DFT results

At the DFT (PBEsol) level, Ca2ScNbO6 (space group P4/mmm) shows an a of 3.987 Å, a c-axis lattice parameter of 8.031 Å, a crystal density of 4.084 g/cm3 and a ⟨dNN⟩ of 2.099 Å.
At the DFT (PBEsol) level, Pr2CuO4 (space group I4/mmm) shows a total magnetic moment per atom of 0.49 μB per atom.